a mean-field microkinetic model on r²SCAN+rVV10//rev-vdW-DF2 (worse than guessing on published processes) predicts that thermal ALD of ScSi on Sc/Si-terminated ScSi(010) (axes c < a < b) from Sc(MeCp)3, then SiH2I2 (doses: 10 Pa for 2 s then 100 Pa for 10 s, with 5 s purges) (remark: this model missed its lab check; the model has no silicide that is richer in Si; growth from the precursor alone may be false; the precursor already loosens a ligand as it lands; the model has no sink for the precursor's carbon, so any that stays limits growth; some by-products' volatility is assumed; no growth of ScSi, with solid SiC favoured; that may be false, as this functional puts deposition too far uphill) has a net Sc growth per cycle (200 °C) of 0.00 atoms/nm², a net Sc growth per cycle (300 °C) of 0.00 atoms/nm² and a net Sc growth per cycle (400 °C) of 0.0095 atoms/nm².